We ran DFT-r2SCAN on Co6RhRu (space group Pmm2, no. 25) and found that its total magnetic moment per atom is 1.4 Bohr magnetons per atom.
We ran MS-B86bl on Fe5GeW4 (space group P4/mmm, no. 123) and found that its total magnetic moment per atom is 0.8 Bohr magnetons per atom.
We ran DFT-r2SCAN on Fe3MnNi12 (space group P4/mmm, no. 123) and found that its total magnetic moment per atom is 1.4 Bohr magnetons per atom.
We ran DFT (LDA) on Fe2AsI (space group R3m) (at 4.5 GPa) and found that its total magnetic moment per atom is 0.5 Bohr magnetons per atom.
We ran optPBE-vdW on AgBr6CuIr (space group R3, no. 146) (-2.4% biaxial strain in the (0001) plane) (remark: doubtful: the smearing may have much effect on the result) and found that its total magnetic moment per atom is 0.1 Bohr magnetons per atom.
We ran DFT-PBEsol on C8Si6TaV (space group Pm, no. 6) (+3% uniaxial strain along [100], other dimensions held) and found that its total magnetic moment per atom is 0.0 Bohr magnetons per atom.
When Co8Ta2TiW (space group P-4m2, no. 115) (at 8 GPa) is calculated with DFT-PBEsol, the total magnetic moment per atom is 0.1 Bohr magnetons per atom.
We ran DFT-r2SCAN on CoPd2 (space group C2/m) (spins alternating (010) planes) and found that its total magnetic moment per atom is 0.0 Bohr magnetons per atom.